First-principles data

Compound & System & Functional & Remark & Enthalpy of activation at 298 K for a single step [kJ mol⁻¹] \\
\hline
the gas-phase reaction Al(dmap)I2 → Al(CH3N(CH2)CH3)I2 + CH3CHO & dmap: 1-dimethylamino-2-propoxide & r2SCAN-D4//PBE0-D3(BJ) & the same calculation in ωB97M-V missed its lab check on main-group barriers; the saddle lies below the separated products & 245.3 \\